| compound | symmetry | system | method | remark | result |
|---|---|---|---|---|---|
| o-Hf₀.₅Zr₀.₅O₂(100) on a-SiO₂ | - | O vacancy with added Cl (charge -1; 0.6 Å into the orthorhombic Hf0.5Zr0.5O2 from the interface; nearest its centre are Cl at 0.0 Å, Zr at 2.4 Å and Hf at 2.5 Å) in a stack | PBEsol on HSE06 geometries | atoms' shifts narrowly missed their lab check; one small model of the interface; the alloy is an ordered stand-in | defect-induced Hf 4f BE shift in the initial-state approximation (one atom, 2.8 Å from the defect center) 0.03 eV; defect-induced initial-state O 1s binding-energy shift averaged over 2 atoms 2.9 Å from the defect center (lower-valued of 2 site types at that distance) -0.23 eV; defect-induced O 1s XPS binding energy shift in the initial-state approximation for the one atom of the higher-valued of 2 types located 2.9 Å from the center of the defect -0.08 eV; defect-induced Si 2p BE shift in the initial-state approximation (one atom, 2.9 Å from the defect center) -0.09 eV; initial-state O 1s core-electron binding energy shift (ΔCEBE) induced by the defect on one atom lying 3.0 Å from its centre, the lower in value of 2 classes at that radius -0.46 eV; defect-induced O 1s XPS binding energy shift in the initial-state approximation for the one atom of the higher-valued of 2 types located 3.0 Å from the center of the defect -0.16 eV |
| amorphous oxide with a metal composition of In:Ga:Zn = 1:1:4 | - | O atom (of a hydroxyl; neighbours Zn at 2.01 Å (which has 4 O), Zn at 2.06 Å (3 O), Zn at 2.08 Å (5 O); H at 1.025 Å; 1.03 Å from the defect) at interstitial H (charge -1; as a hydroxyl; nearest metals Zn at 2.3 Å, Zn at 2.5 Å, Zn at 2.5 Å, Zn at 2.6 Å and Zn at 2.9 Å) | LAK ΔSCF on r2SCAN geometries | a learned potential made the glass; metals trap two of the electrons, and in HSE06 such forms are almost never as stable as charge +1; includes a lasting rearrangement of the glass; without the cell's charged background, about 0.2 eV higher per unit of positive charge | O 1s core-level binding energy shift relative to the O average in the defect-free film 1.07 eV |
| SiClCH₃* → SiCH₃* + Cl* on the Mo/Si-terminated (110) surface of tetragonal MoSi₂ | - | - | harmonic transition-state theory on RPBE//rev-vdW-DF2 | - | lg(k_fwd/s⁻¹) at 200 °C 12.3; lg(k_fwd/s⁻¹) at 300 °C 12.4; lg(k_fwd/s⁻¹) at 400 °C 12.4; log₁₀(k_−1/s⁻¹), reverse step, per site with θ = 1 for each reacting adsorbate, T = 300 °C 8.4 |
| ZnS:Mg (33.3 cat%), layered hexagonal structure with the layers fixed flat | - | fully relaxed, single Zn₃₂Mg₁₆S₄₈ SQS | PBEsol | not checked against measurements | lattice parameter a 4.061 Å; unit-cell parameter c 5.508 Å |
| surface dissociation step CH₂C(C)O* + * → CHC(C)O* + H* on Al/Ru-terminated RuAl(110) | - | - | rev-vdW-DF2 | not checked against measurements | reaction energy at infinite separation of the adsorbed species 0.42 eV |
| bixbyite diindium trioxide | Ia-3 | substitutional Te impurity at the O site, net spin moment: 1 μB for charge +3, 0 μB for charge +2, metastable defect configuration for charge +2 | DD-r2SCAN + one-dimensional multiphonon theory with HSE06 coupling | it has rearranged away from the named sites; one charge is never the lowest (negative U); from an extrapolated curve; such values missed their lab check badly, and real capture can be far faster | direct multiphonon electron capture cross-section at room temperature, charge state +3 9.4e-15 cm² |
| zinc-blende GaAs | F-43m | Gd on Ga's site, neutral | HSE06 (partly with r2SCAN force constants) + T-matrix | not checked against measurements; from a small supercell, whose images affect the defect strongly | lowest resonance frequency in phonon scattering from the phase shifts, including broad resonances 1.3 THz |
| the gas-phase abstraction SiH2Cl2 + GeH3 → SiH2Cl + GeH3Cl | - | - | transition-state theory with Eckart tunneling on CCSD(T)//ωB97X-D3(BJ) | this method's rates of abstraction were about tenfold off measurements; its basis overbinds saddles with such heavy atoms, so the barrier is probably too low | log10 of the high-pressure-limit rate constant (cm³ molecule⁻¹ s⁻¹) at 100 °C -28.1; log10 of the high-pressure-limit rate constant (cm³ molecule⁻¹ s⁻¹) at 200 °C -25.0; log10 of the high-pressure-limit rate constant (cm³ molecule⁻¹ s⁻¹) at 300 °C -22.9; log10 of the high-pressure-limit rate constant (cm³ molecule⁻¹ s⁻¹) at 400 °C -21.4 |
| pristine (0001) facet of hexagonal-phase La₂O₃ | - | S atom (bonded to H and C, and to La of the surface) of intact adsorbed EtSH, areal coverage of 0.83 per square nanometer | r2SCAN+rVV10 | at best metastable, as a reacted form is lower | interatomic distance between bonded S and H atoms 1.34 Å; interatomic distance between bonded S and C atoms 1.83 Å; length of the S-La bond to the substrate 3.20 Å; vertical distance above the highest heavy atom of the adsorbate-free surface 2.7 Å |
| interstitial H near the interface of amorphous Al2O3 on bixbyite In2O3(001) | - | 0.9 Å into the bixbyite In2O3 from interface 1, bonded to 1 O at charge +1, bonded to 1 Al + 1 In at charge -1 | HISS | one site in one model; a metastable level in HSE06; the same calculation in HSE06 missed its lab check | thermodynamic charge transition level ε(0/-1) above the valence-band maximum of bixbyite In₂O₃ 2.30 eV |
| BN | F-43m | Mg on B's site, in its lowest form at each charge | HSE06 | not checked against measurements | trace of the relaxation volume tensor for q = -1, EF at the VBM 10.1 Å3; relaxation volume in charge state -1 with the Fermi level at the conduction band minimum 9.6 Å3; biaxial strain coefficient of the formation energy ((001) plane, tensile strain positive) in charge state -1, Fermi energy at the valence-band maximum -399 meV/%; ∂E_form/∂ε for [110] uniaxial loading with free lateral relaxation, tensile strain positive, charge -1, Fermi energy at the VBM -201 meV/% |
| clean Si₀.₅Ge₀.₅(100)-p(2×2) with buckled dimers | - | surface Ge atom (bonded to 3 Si, and to Hf of the adsorbate; 0.3 Å below the adsorbate-free surface's top heavy atom) beside intact adsorbed Hf(NMe2)4, areal coverage of 0.82 per square nanometer | r2SCAN+rVV10 | one random arrangement of the alloy; a bond of the surface opens | shortest Ge–Si bond length 2.42 Å; length of the longest germanium–silicon bond 2.45 Å; Ge(surface)-Hf(adsorbate) bond distance 2.98 Å |
| hydrogen interstitial defect in a-In-Mg-O, In/Mg = 5/1 | - | -1 charge state, OH with O bonded to Mg×2 (2.13/2.16 Å) and In (2.29 Å), d(H···O) = 2.37 Å to the next O | r²SCAN | a learned potential made the glass; this method's wavenumbers just missed their lab check | calculated harmonic O-H stretch frequency 3771 cm-1; O–H bond distance 0.963 Å; net Bader charge of H 0.52 e |
| formation of Rh(SiHCl₂)(CO)₂ from RhCl(CO)₂ and SiHCl via gas-phase insertion | - | - | ωB97X-D3(BJ) | an atom bridges the metal and another atom in the product | entropy change of the reaction at 298 K and 1 bar -172.5 J/(mol K); ΔZPE_rxn 9.8 kJ mol⁻¹ |
| vitreous SrTiO₃ | - | reaction Sr-O + NH3 → Sr-NH2 + H-O of one molecule with one Sr-O bond, at one 2.54 Å bond picked for a low transition state, with the attacked Sr bonded to 6 O, and the leaving O to 1 Ti and 3 Sr at angles of 98°, 109° and 133° to the bond, with the molecule beside it, before it reacts | r2SCAN+rVV10 | a learned potential made the glass; other bonds change too | partial charge of the attacked strontium from Bader analysis 1.62 e; net atomic charge of the leaving O from Bader analysis -1.31 e; Bader charge of the molecule-derived N -1.34 e; Bader charge q(H) of the transferred atom 0.42 e |
| Ti substituting for Sc at the coincidence interface of Al3Sc(111) with Ru(0001) | - | one solute atom per 0.87 nm², matched at 3:13 surface cells, rotated by 16.1°, Ru strained by 2.7% and 2.7% | PBEsol | the same calculation in r2SCAN missed its lab check; an idealized interface, with no sites tried inside the Ru; the conductor would break within itself first | solute-induced change in the work of separation per solute atom in the Rice-Wang model, solute on the Ru side after fracture (negative = embrittling) 1.67 eV |